PaOF3 [R3m] was studied in r2SCAN+rVV10, where its ρ_calc equals 6.60 g/cm³ and its cohesion energy equals 6.38 eV per atom.
Li2BeCO4 [I-4, no. 82] was studied in r2SCAN, where its formation enthalpy equals -2.1 eV per atom.
Si3H3(NH2)NCl5 [P1] was studied in r2SCAN+D4, where its ρ_calc equals 1.65 g/cm³.
SrPtSn2Sb [I4mm, no. 107] was studied in r2SCAN, where its ρ_calc equals 7.99 g/cm³, its energy above the convex hull of competing phases equals 64 meV per atom, its cohesion energy equals 3.98 eV per atom and its density of states at the Fermi level equals 0.19 per eV per atom.
NaSH [P21/m] (gap: G0W0, wavelength: 589, thickness: 500) was studied in G₀W₀@r2SCAN, where its one-shot GW gap Eg to which the spectrum is adjusted equals 5.81 eV.
Ba2CrRuO6 [P6_3mc, no. 186] (transition: Curie) was studied in PBE linear response, mean field, where its mean-field TC from linear-response exchange parameters equals 1087 K.
Ta5BAs3 [P63/mcm] was studied in PBE, where its formation enthalpy equals -0.4 eV per atom.
Ag2Th2O5 [C2/m, no. 12] was studied in r2SCAN+rVV10, where its magnetic moment per atom equals 0.0 μB per atom.
Within PBE, Ca2Gd [P-3m1] is found to have a magnetic moment per atom of 0.0 μB per atom.
Within r2SCAN+U, KSrFe2O3F3 [Pmma] is found to have a magnetic moment per atom of 0.0 μB per atom.
Within PBE, KNiCrF6 [P4_2/mmc, no. 131] is found to have a formation enthalpy of -2.4 eV per atom.
Within PBE, Cs2Au3O2Cl [R-3m, no. 166] is found to have a computed VBM–CBM gap of 1.7 eV.